DFT results

With ωB97M-V//ωB97X-D3(BJ), we obtain for gaseous TaCl2I⁺ (cation of: dichloroiodotantalum) a spin multiplicity of the lowest electronic state of 2. Calculations on the complexation reaction [MoO₄]²⁻ + C₂H₄O₂ = [MoO₃(C₂H₃O₂)(OH)]²⁻ in water (ligand, in any protonation state: acetate) with PBE0-D3(BJ)/SMD//B3LYP-D4 with no outer waters (remark: not checked against measurements, and ωB97M-V/SMD's mean absolute error on binding constants is 8.1 log units) yield a logarithmic equilibrium constant log K at 25 °C of -3.3. Calculations on the reaction O-WF5* + H2O → O-WF4(OH)* + HF (co-reactant's ligand exchange; following O-H* + WF6 → O-WF5* + HF; the grafted W is bonded to one O and one OH of the surface) on amorphous InGaZnO₄ surface with an OH density of 6.9 nm⁻² (in-plane supercell area 1.16 nm²) with RPBE//r2SCAN+rVV10 (remark: not checked against measurements; one patch of a glass that a learned potential made) yield a binding energy before reaction (negative if bound) of -0.12 eV, a reaction energy with both reactants and products at infinite separation of 0.10 eV, a ΔE_rxn from the separated reactants to the adsorbed products, prior to desorption of 0.08 eV and a product desorption energy of 0.02 eV. With r2SCAN+rVV10, we obtain for an antiparallel bilayer of WS2 midway between AbA BaB and AbA CbC stacking (stacking written from the bottom layer up, anion sites capitalized) (remark: not checked against measurements) an energy relative to AbA BaB stacking of 20.30 meV per unit cell and an interlayer distance between facing atomic planes of 3.263 Å. With rev-vdW-DF2, we obtain for atomic Cl adsorbed on Al-terminated θ-CuAl2(001) precovered with 15.7 Al per nm² (1.46 nm² cell) (remark: the surface itself rearranges) a shortest interfacial Cl–Al bond, adsorbate Cl to surface Al of 2.14 Å. With optB86b-vdW on r2SCAN geometries, we obtain for Gaᵢ diffusion in TiSi₂ (#70) (axes labelled in order of increasing length, a to c) (remark: not checked against measurements) a diffusion barrier along [100] of 0.46 eV, a 3D migration barrier of 0.54 eV, a transition-state solution energy of Ga, highest saddle, vs. elemental bulk Ga of 3.18 eV, a ΔE (true interstitial − most stable form, on a host atom's site) of 0.20 eV and a direct interstitial hopping barrier (no intermediate substitutional configuration) of 0.33 eV. With harmonic transition-state theory on optB88-vdW//rev-vdW-DF2, we obtain for the elementary step CHCCHCHCHCHO* + O* → CHCCHCCHCHO* + OH* on Ru(0001) (remark: the same calculation in rev-vdW-DF2 missed its lab check on barriers) a log10 of the forward rate coefficient in s⁻¹ per surface site at 200 °C, for unit coverages of the reactants of -2.1, a log10 of the forward rate coefficient in s⁻¹ per surface site at 300 °C, for unit coverages of the reactants of 0.6, a log10 of the forward rate coefficient in s⁻¹ per surface site at 400 °C, for unit coverages of the reactants of 2.5 and a base-10 logarithm of the per-site reverse rate constant in s⁻¹ at 300 °C and unit coverages of 3.8. With ωB97M(2)//PBE0-D3(BJ), we obtain for the gas-phase reaction Be(NMe2)2 → Be(NMe2) + NMe2 (remark: not checked against measurements) a bond dissociation enthalpy, ΔH_298 of 423.4 kJ/mol. With PBEsol ΔSCF on HSE06 geometries, we obtain for a Si atom (bonded to 4 Si at 2.36 to 2.38 Å; 5.4 Å from the defect's centre; 1.7 Å into the Si from the Si/SiO2 interface at the channel's upper face) at interstitial H (charge -1; 0.9 Å into the amorphous SiO2 from the Si/SiO2 interface at the channel's upper face) in a stack of HfO₂/SiO₂ bilayer on (001) silicon (remark: atoms' shifts narrowly missed their lab check; one small model of the interface; the frozen core made Si's shifts 12% too large in test molecules) a ΔEB(Si 2p) referenced to the mean EB inside the Si without the defect of -0.34 eV, an initial-state part of ΔEB(Si 2p) w.r.t. the mean EB of interior sites in the Si with the defect absent of -0.46 eV and a final-state shift ΔEFS(Si 2p) from the mean line inside defect-free Si of 0.12 eV. Calculations on the removal of one surface atom as GeH(g) on originally adsorbate-free Ge(100) with buckled dimer rows in p(2×2) order, with 6.3 H nm⁻² added by adsorption (1.28 nm² slab cell) with rev-vdW-DF2//r2SCAN+rVV10 (remark: not checked against measurements; an upper bound) yield a removal energy of the most easily removed site found, with surface species providing any ligands of 5.05 eV. With ωB97M-V//ωB97X-D3(BJ), we obtain for the gas-phase dissociation MoMeF5⁺ (rearranged) → MoF5 + CH3⁺ (remark: not checked against measurements) a ΔE of dissociation at 0 K of 2.36 eV. Calculations on the reaction [C5H7O2]* + Mo(CO)6 → [C5H7O2]Mo(CO)5* + CO at a full inhibitor layer of acetylacetone (enol) (bound by Hacac + NH2* → C5H7O2* + NH3; 3.4 per nm²), less one molecule per cell, on a-Si₃N₄ with 4.3 NH₂/nm² and 4.3 NH/nm² (in-plane cell area 1.16 nm²) with HSE06-D3(BJ)//r2SCAN+rVV10 (remark: not checked against measurements; its edge-sharing tetrahedra may be unusually reactive; one patch of a glass that a learned potential made; the slab has a lower form) yield a reaction energy from the separated reactants to the adsorbed products of -0.01 eV and a reaction energy to the fully separated products, referenced to the separated reactants of 0.16 eV. With r2SCAN with HSE06 band edges, we obtain for F at an interstitial site in HfO₂ (#137) (under the most favourable growth conditions for the dopant, Δμ_F = -2.83 eV relative to the elemental phase) (remark: a lower state may be missing; not checked against measurements) a formation energy E_f of the defect with charge +3 for a Fermi level at the top of the valence band of -2.53 eV, a formation energy E_f of the defect with charge +1 for a Fermi level at the top of the valence band of 0.28 eV and a formation energy E_f of the defect with charge -1 for a Fermi level at the top of the valence band of 4.14 eV. Calculations on substitutional Ti at the Mo site 1.5 Å below the Si-terminated Mo₃Si(110) surface with rev-vdW-DF2 (remark: this method missed its lab check on pure metals) yield a formation energy of substitutional Ti on the Mo site (referenced to the elemental solids) of -0.82 eV and a solute segregation energy (zero at the corresponding site 4.1 Å deep, negative where this site is more stable) of 0.03 eV. Calculations on Al/Ni-terminated NiAl(110) with adsorbed cyclo-C(CCH₃)CHCHCHCH with optB88-vdW//rev-vdW-DF2 (remark: the same calculation in rev-vdW-DF2 missed its lab check) yield a formation energy referenced to gas-phase CH₄ and H₂ of 7.79 eV. Calculations on the BiCl + O⁻ channel of DEA to gaseous BiOCl with ωB97M-V//ωB97X-D3(BJ) (remark: not checked against measurements) yield a thermochemical threshold Eth(0 K) of 1.79 eV. With HSE06 hybrid DFT, we obtain for B at an interstitial site in c-Si (charge 0, spin 1/2, about Cs symmetry, nucleus: Si with 4 Si at 2.33 to 2.36 Å, 3.26 Å from the atom with the most spin) (remark: this charge is never the stable one) a ∫(ρ↑ − ρ↓) dV over the atom's Voronoi cell of 0.142 electrons, a s-orbital spin population in the atom's PAW sphere of 0.009 electrons, a p-projected spin magnetization within the atom's PAW sphere of 0.055 electrons and a Nd↑ − Nd↓ in the atom's PAW sphere of 0.001 electrons. With CCSD(T)//ωB97X-D3(BJ), we obtain for ion-pair production in the gas phase (e + SeH(SiH₃) → SiH₃⁺ + SeH⁻ + e) (remark: not checked against measurements) a thermochemical threshold Eth(0 K) of 9.15 eV. Calculations on Cp adsorbed on Mo(111) with rev-vdW-DF2 (remark: this method missed its lab check) yield a formation energy referenced to gas-phase CH₄ and H₂ of 3.61 eV. With r2SCAN+rVV10, we obtain for lanthanum and cerium co-doped monoclinic ZrO₂ (P21/c) on 6.25% and 3.12% of cation sites respectively, with 1.56% of O sites vacant for charge compensation (zero external stress, random alloy modelled by one Zr₂₉La₂CeO₆₃ SQS) an effective number of nearest neighbors of La of 6.7, a mean bond length at La sites of 2.387 Å, an effective number of nearest neighbors of Zr of 6.6, a mean bond length at Zr sites of 2.144 Å, an effective number of nearest neighbors of Ce of 6.3 and a mean bond length at Ce sites of 2.269 Å. Calculations on H2 adsorbed on a full inhibitor layer of bis(dimethylamino)dimethylsilane (bound by SiMe2(NMe2)2 → SiC4H12N* + C2H6N*; 1.1 per nm²) on clean (100)-oriented TiN surface (in-plane cell area 1.78 nm²) with r2SCAN+rVV10 yield a change in the cell's dipole moment on adsorption (positive if its positive end points outward) of 0.00 e Å, a ΔΦ of 0.00 eV, a ZPE correction to E_ads of 0.14 eV and a ΔS_ads^harm at 250 °C, 1 bar of -117 J/(mol K). Calculations on the gas-phase dissociation WOF4(NHMe2)⁻ → WOF4⁻ + HNMe2 with ωB97M-V//ωB97X-D3(BJ) (remark: not checked against measurements) yield a ΔE of dissociation at 0 K of 0.63 eV. Calculations on the gas-phase reaction SiI3OCH3 → SiHI3 + HCHO with PBE0-D3(BJ) yield a size of the transition state's single imaginary frequency of 499 cm^-1, a C-H bond length in the transition state (breaking bond) of 1.576 Å, a Si-O bond length in the transition state (breaking bond) of 2.109 Å and a transition-state Si–H distance for the bond being formed of 1.562 Å. Calculations on the reaction SiHClI₂(g) + e⁻ → SiHClI⁻(g) + I(g) with B2GP-PLYP-D3(BJ)//ωB97X-D3(BJ) (remark: not checked against measurements) yield a thermochemical threshold Eth(0 K) of 0.53 eV. Calculations on gaseous TiHF3⁻ (doublet, anion of: trifluorohydridotitanium) with ωB97X-D3(BJ) yield a zero-point energy of 0.291 eV, a smallest harmonic wavenumber of 107 cm^-1 and a highest vibrational frequency in the harmonic approximation of 1519 cm^-1. With ωB97M-V//ωB97X-D3(BJ), we obtain for gaseous MoO2Cl(py) (name: chlorodioxo(pyridine)molybdenum) (remark: not checked against measurements) an adiabatic IE of 7.02 eV. With transition-state theory on r2SCAN+rVV10, we obtain for the reaction [C2H3O2]* + Zr(NMe2)4 → NMe2* + [C2H3O2]Zr(NMe2)3 (Zr(NMe2)4 = tetrakis(dimethylamido)zirconium) at a full inhibitor layer of acetic acid (bound by AcOH + OH* → C2H3O2* + H2O; 3.4 per nm²), less one molecule per cell, on amorphous SiO2 with 4.1 OH per nm² (1.45 nm² cell, gas at 10 Pa) (remark: not checked against measurements; an unconfirmed saddle; one patch of a glass that a learned potential made; the slab has a lower form; with estimated vibrations) a log10 of the frequency factor for reaction of the adsorbed molecule in s⁻¹ at 250 °C of 13.1 and a decadic logarithm of the rate coefficient in s⁻¹ for reaction out of the adsorbed state at 250 °C of 9.9. With harmonic transition-state theory on RPBE//rev-vdW-DF2, we obtain for the reaction SiI2OC(CH3)(CHC(CH3)(O))* → acac* + SiI2* on Si-terminated IrSi(011) (axes b < a < c) (acac: acetylacetonate) a log₁₀ of the forward rate constant kf (s⁻¹) at 200 °C of 6.1, a log₁₀ of the forward rate constant kf (s⁻¹) at 300 °C of 7.6, a log₁₀ of the forward rate constant kf (s⁻¹) at 400 °C of 8.7 and a base-10 logarithm of the per-site reverse rate constant in s⁻¹ at 300 °C and unit coverages of 7.6. With r2SCAN+rVV10, we obtain for a surface Ta atom (bonded to 5 N, and to Cl of the adsorbate; 0.6 Å below the adsorbate-free surface's top heavy atom; one of 3 alike) beside reacted SiHCl3 (split into Cl2HSi (on Ta) and Cl (on Ta)) on clean c-TaN(100) with a distorted structure (coverage 0.65 × 10¹⁴ cm⁻²) (remark: the thin slab distorts; the surface is metastable, as it has a lower form; other products may be lower) a shortest Ta-N bond distance of 2.17 Å, a largest bond length d(Ta–N) of 2.29 Å and a substrate–adsorbate bond distance d(Ta–Cl) of 2.68 Å. With ωB97M-V//ωB97X-D3(BJ), we obtain for cleavage of the CHF₂OCH₂–H bond in gas-phase CHF₂OCH₃ (parent molecule: difluoromethyl methyl ether) (remark: not checked against measurements) an energy required to break the bond at T = 0 K of 4.23 eV. With HISS, we obtain for a N3≡Ga• dangling bond near the Al₂O₃/Al₀.₂₅Ga₀.₇₅N(0001) interface (0.9 Å into the Al0.25Ga0.75N from interface 1, the Ga face, (0001), of Al0.25Ga0.75N against Al2O3, total charge 0, reaction: Ga-H + H2O → Ga-OH + H2) (remark: one path at one site in one model; not checked against measurements) an energy barrier from the initial state to the transition state of 0.84 eV. With a collision-limit estimate on PBE0-D3(BJ), we obtain for the gas-phase reaction TiCl3(dmae) → TiCl3 + dmae (dmae: 2-dimethylaminoethoxo) (remark: not checked against measurements) an upper bound on log10(k∞/s⁻¹) at 200 °C of -23.4, an upper bound on log10(k∞/s⁻¹) at 300 °C of -15.7 and an upper bound on log10(k∞/s⁻¹) at 400 °C of -10.4.